Calculated properties

missing O atom with 2 H atoms added, near the boundary of amorphous HfO2 on amorphous SiO2 (0.8 Å from interface 1 on the amorphous SiO2 side) was studied in HSE06 (remark: one site in one model; a nearby site is lower; a lower state of another sort isn't counted; the passivant doesn't stay bonded at the defect; an unsure charge correction; not checked against measurements), where its binding energy (positive if bound) relative to 2 separate atoms of interstitial H 4.0 Å into the amorphous SiO2 (Fermi level at the VBM of amorphous HfO2) equals 1.00 eV.